r2SCAN+rVV10 predicts that the reaction [C6H6N]* + HfCp2Cl2 → Cl* + [C6H6N]Hf(C5H5)2Cl* (HfCp2Cl2 = dichlorobis(cyclopentadienyl)hafnium) at a full inhibitor layer of aniline (bound by aniline → C6H6N* + ½ H2; 2.7 per nm²) on clean tungsten (110) surface (simulation cell cross-section 1.48 nm²) (remark: not checked against measurements) has an energy of the adsorbed products relative to the separated reactants of -0.91 eV.
HSE06-D3(BJ)//r2SCAN+rVV10 predicts that the reaction O-H* + Si3H8 → O-SiH2(SiH3)* + SiH4 on amorphous HfO2 with 6.7 OH/nm² (simulation cell cross-section 1.19 nm²) (remark: not checked against measurements; one patch of a glass that a learned potential made) has an energy of the adsorbed products relative to the separated reactants of -1.72 eV, a reaction energy including product desorption, relative to the separated reactants of -1.14 eV and a by-product desorption energy of 0.59 eV.
optB88-vdW//r2SCAN+rVV10 gives the reaction [C6H6N]* + WOCl4 → Cl* + [C6H6N]WOCl3 at a full inhibitor layer of aniline (bound by aniline → C6H6N* + ½ H2; 4.5 per nm²) on clean TiN(100) (simulation cell cross-section 1.78 nm²) (remark: not checked against measurements; other bonds change too) a reaction energy including product desorption, relative to the separated reactants of 0.55 eV.
ωB97M-V//r2SCAN+rVV10 predicts that the reaction F* + MoOCl4 → Cl* + MoOFCl3 on amorphous SiO2 with 4.1 F per nm² (1.45 nm² cell) (remark: not checked against measurements; one patch of a glass that a learned potential made; the slab has a lower form) has an energy of the adsorbed products relative to the separated reactants of 0.02 eV, a reaction energy including product desorption, relative to the separated reactants of 0.39 eV and a by-product desorption energy of 0.38 eV.